Computed values

| Compound | Symmetry | Case | Functional | Remark | Result |
|---|---|---|---|---|---|
| monoclinic HfO2 | P21/c | In on Hf's site next to interstitial Li, charge -1, spin 1/2, about C1 symmetry, nucleus: Hf with 7 O at 2.04 to 2.24 Å, 3.6 Å from the atom with the most spin | HSE06 | this charge is never the stable one | Voronoi spin population of the atom 0.009 electrons; d-projected spin magnetization within the atom's PAW sphere 0.009 electrons |
| monoclinic ZrO₂ | No. 14 | Ge incorporated on the Zr sublattice adjacent to Cl incorporated on the O sublattice, charge 0, spin 1/2, on the O site with 3 Zr at a mean 2.09 Å, about C1 symmetry, nucleus: Ge with 4 O at 1.82 to 2.16 Å and 1 Cl at 2.43 Å, part of the defect and with the most spin | DD-PBE0 on HSE06 geometries | this charge is never the stable one | Voronoi spin population of the atom 0.433 electrons |
| zinc-blende GaP | F-43m | Si on Ga's site next to interstitial H, charge +1, spin 1/2, about C3v symmetry, nucleus: P with 1 Si at 2.24 Å and 3 Ga at 2.38 to 2.41 Å, 4.31 Å from the atom with the most spin, mean of 3 alike | DD-PBE0 on HSE06 geometries | this charge is never the stable one | Voronoi spin population of the atom 0.025 electrons |
| diamond cubic Si | Fd-3m | Au on Si's site next to Te on Si's site, charge +1, spin 1, about C3v symmetry, nucleus: Si with 4 Si at 2.34 to 2.36 Å, 5.79 Å from the atom with the most spin, mean of 3 alike | DD-PBE0 on HSE06 geometries | the ground state is unsure | Voronoi spin population of the atom 0.021 electrons |
| hafnon (HfSiO₄) | - | La incorporated on the Hf sublattice adjacent to F incorporated on the O sublattice, charge -1, spin 1/2, about Cs symmetry, nucleus: La with 7 O at 2.31 to 2.46 Å and 1 F at 2.42 Å, part of the defect, 4.18 Å from the atom with the most spin | PBEsol on HSE06 geometries | this charge is never the stable one | Voronoi spin population of the atom 0.000 electrons |
| 4H-SiC | - | N interstitial adjacent to Ti incorporated on the Si sublattice, 4H polytype, charge 0, spin 1/2, on the quasi-cubic site of Si, about Cs symmetry, nucleus: Si with 4 C at 1.85 to 1.90 Å, 4.14 Å from the atom with the most spin, mean of 2 alike | PBEsol on HSE06 geometries | - | Voronoi spin population of the atom 0.008 electrons |
| Ge | - | N substitutional adjacent to a C substitutional, at the measured lattice, charge -2, spin 1/2, about C1 symmetry, nucleus: Ge with 4 Ge at 2.45 to 2.53 Å, 2.53 Å from the atom with the most spin | r2SCAN on HSE06 geometries | probably depends on the cell's size | Voronoi spin population of the atom 0.063 electrons |
| ordered Hf₀.₅Zr₀.₅O₂ | No. 7 | Ti incorporated on the Hf sublattice adjacent to C incorporated on the O sublattice, polar orthorhombic phase, Hf and Zr in alternate (001) planes, charge +1, spin 1/2, on the O site with 2 Hf and 1 Zr at a mean 2.11 Å, about C1 symmetry, nucleus: Ti with 6 O at 1.96 to 2.33 Å and 1 C at 2.02 Å, part of the defect, 2.02 Å from the atom with the most spin | HSE06 | this charge is never the stable one | Voronoi spin population of the atom -0.045 electrons; net s-electron spin within the atom's projector augmented-wave sphere -0.001 electrons; site-projected net spin of p character (PAW sphere) -0.002 electrons; d-projected spin magnetization within the atom's PAW sphere -0.046 electrons |